With DFT (r2SCAN), we obtain for antiperovskite Lu3InN (Pm-3m) a density of 10.75 g/cm³, an energy above competing phases of -67 meV/atom, a cohesive energy of 5.18 eV/atom and a states at Fermi level of 0.37 per eV per atom.

Calculations on Ag2Fe4Se2S5 (C2) with DFT (r2SCAN) yield a density of 4.36 g/cm³, an energy above competing phases of 33 meV/atom and a cohesive energy of 3.82 eV/atom.

Calculations on PbZnB2O5 (C2) with DFT (r2SCAN) yield a density of 5.62 g/cm³, an energy above competing phases of 40 meV/atom and a cohesive energy of 5.52 eV/atom.

Calculations on Sr4Fe2Ti2O11 (Cmmm) with r2SCAN+U yield a density of 5.14 g/cm³ and an energy above competing phases of 21 meV/atom.

With r2SCAN+rVV10, we obtain for KBa2GdSe4 (Cmcm) a density of 4.91 g/cm³, an energy above competing phases of 91 meV/atom and a cohesive energy of 4.68 eV/atom.

Calculations on AuCl (Cmcm) with rev-vdW-DF2 yield a density of 7.73 g/cm³. Experiment gives AuCl (I41/amd) a density of 7.6 g/cm³.

Calculations on Ba2BiNbO6 (R-3) (no spin) with DFT (r2SCAN) yield a density of 7.08 g/cm³ and a cohesive energy of 5.68 eV/atom.

Calculations on CsZnFeTe3 (Ama2) with r2SCAN+rVV10 yield a density of 5.21 g/cm³, an energy above competing phases of 45 meV/atom and a cohesive energy of 3.06 eV/atom.

Calculations on HfZrOs4 (P-3m1) with DFT (r2SCAN) yield a density of 17.16 g/cm³, an energy above competing phases of 43 meV/atom, a cohesive energy of 7.85 eV/atom and a states at Fermi level of 0.82 per eV per atom.

Calculations on post-perovskite CaRhO3 with DFT (r2SCAN) yield a density of 5.72 g/cm³, an energy above competing phases of -24 meV/atom, a cohesive energy of 5.13 eV/atom and a states at Fermi level of 0.30 per eV per atom.

With r2SCAN+rVV10, we obtain for Mg(IO3)2 (P2_1) a density of 4.83 g/cm³, an energy above competing phases of -109 meV/atom and a cohesive energy of 3.46 eV/atom.

With r2SCAN+rVV10, we obtain for K2SnSeS (Pnma) a density of 3.18 g/cm³, an energy above competing phases of 25 meV/atom and a cohesive energy of 3.31 eV/atom.